Crystal	Space group	System	Functional	Remark	Result
PbBi	P4/mmm	(110)-oriented surface, film 12.2 angstroms in thickness	GGA-PBEsol	-	density of states within about 0.2 eV of the Fermi energy 0.599 states/eV per atom
cubic spinel zinc indate	-	neutral Zn-on-In antisite defect (Zn_{In}), 28-atom supercell, elemental reference states	PET-OMat-S (machine-learned potential)	-	E_form 1.89 eV
BaPbHfZrO6	Pmmm	-	GGA-PBEsol	-	maximum zone-centre phonon frequency ω_max of the modelled cell 794.9 cm^-1
Mg2Zn2SnSiO8	Imm2	-	rigid-ion Morse (force field)	-	V/N 10.6 Å³/atom
Nb6BC3	Amm2	-	r²SCAN	-	average distance from C to the nearest atom 2.290 Å
3R-tungsten disulfide	-	two-dimensional (2D) nanosheet, number of layers: 1	vdW-DF-cx	doubtful: it includes the strain energy of another functional's geometry	enthalpy of formation -0.98 eV per atom
zinc-blende gallium arsenide	F-43m	neutral As-on-Ga antisite defect (As_{Ga}), 54 atoms per supercell	revPBE+D3	-	maximum atom-resolved spin moment 0.000 μB
Ga7AlAs8	Pm	N substituting for As (site 1 of 6), 1 in 16	GGA-PBEsol	-	ΔE_sub 0.78 eV